| formula | symmetry | method | result |
|---|---|---|---|
| Bi2Cu3O8 | P21/c | r²SCAN+U | closest Cu–O contact distance 1.83 Å; closest Bi–O contact distance 2.18 Å |
| MnPt2Zn intermetallic | No. 47 | r2SCAN meta-GGA | closest Pt–Zn contact distance 2.68 Å; closest Mn–Pt contact distance 2.69 Å |
| xenon difluoride | No. 139 | r²SCAN+rVV10 | closest Xe–F contact distance 2.01 Å |
| Sc4PtCu3 intermetallic | No. 123 | r2SCAN meta-GGA | closest Sc–Cu contact distance 2.81 Å; closest Sc–Pt contact distance 2.82 Å |
| Mg6In3Al | P-3m1 | r2SCAN meta-GGA | closest Mg–Al contact distance 2.97 Å; closest Mg–In contact distance 3.11 Å |
| Fe3P6O20 | C2221 | r²SCAN+U | closest P–O contact distance 1.49 Å; closest Fe–O contact distance 1.86 Å |
| C9H10N2OS | No. 4 | r²SCAN+rVV10 | closest C–H contact distance 1.08 Å; closest C–N contact distance 1.17 Å; C–C nearest-neighbor distance 1.38 Å; closest O–S contact distance 1.46 Å |
| barium gold oxide (Ba5Au2O2) | No. 12 | r²SCAN+rVV10 | closest Ba–O contact distance 2.48 Å; closest Ba–Au contact distance 3.23 Å |
| La6GeSi2 | No. 71 | r2SCAN meta-GGA | Si–Si nearest-neighbor distance 2.38 Å; closest La–Si contact distance 3.08 Å; closest La–Ge contact distance 3.20 Å |
| BaSr2OsO6(O2) | No. 10 | r2SCAN meta-GGA | O–O nearest-neighbor distance 1.46 Å; closest Os–O contact distance 1.84 Å; closest Sr–O contact distance 2.47 Å; closest Ba–O contact distance 2.80 Å |
| Sr2Cu3Ge5 | Ibam | r2SCAN meta-GGA | closest Cu–Ge contact distance 2.46 Å; closest Sr–Ge contact distance 3.16 Å |
| strontium silver magnesium fluoride (SrAg2MgF6) | No. 14 | r2SCAN meta-GGA | closest Mg–F contact distance 1.97 Å; closest Sr–F contact distance 2.38 Å; closest Ag–F contact distance 2.40 Å |
| Na3HPo | No. 221 | r2SCAN meta-GGA | closest Na–H contact distance 2.40 Å; closest Na–Po contact distance 3.40 Å |
| YFeAl intermetallic | No. 74 | r2SCAN meta-GGA | Fe–Fe nearest-neighbor distance 2.69 Å; closest Fe–Al contact distance 2.70 Å; closest Y–Fe contact distance 3.12 Å |
| Nb7Ru6B8 | P6/m | r2SCAN meta-GGA | B–B nearest-neighbor distance 1.86 Å; closest Ru–B contact distance 2.23 Å; closest Nb–B contact distance 2.37 Å |
| ScTi5Sn3 intermetallic | No. 193 | r2SCAN meta-GGA | closest Ti–Sn contact distance 2.71 Å; Sc–Sc nearest-neighbor distance 2.87 Å; Ti–Ti nearest-neighbor distance 2.87 Å |